crystal, case, functional, remark, result
bare Pt(111) surface, "C atom (bonded to 3 H and O) of intact adsorbed MeOH, areal coverage of 0.94 per square nanometer", r2SCAN ΔSCF on r2SCAN+rVV10 geometries, not checked against measurements, "core-level C 1s binding-energy shift (relative to C bonded to 3 H and O in gaseous MeOH, after adding the adsorbate-free surface's work function) -0.99 eV; initial-state part of the C 1s shift (relative to C bonded to 3 H and O in gaseous MeOH, after adding the adsorbate-free surface's work function) 1.54 eV; final-state (screening) part of the C 1s shift (relative to C bonded to 3 H and O in gaseous MeOH, after adding the adsorbate-free surface's work function) -2.53 eV"
pristine monoclinic ZrO2(-111), "C atom (bonded to 3 H and C) of intact adsorbed EtCOOH, areal coverage of 0.75 per square nanometer", r2SCAN ΔSCF on r2SCAN+rVV10 geometries, "not checked against measurements; at best metastable, as a reacted form is lower; a bond of the surface opens", C 1s chemical shift relative to C bonded to 3 H and C in gas-phase EtCOOH -1.19 eV; initial-state part of the C 1s shift (relative to C bonded to 3 H and C in gaseous EtCOOH) -0.02 eV; final-state (screening) part of the C 1s shift (relative to C bonded to 3 H and C in gaseous EtCOOH) -1.17 eV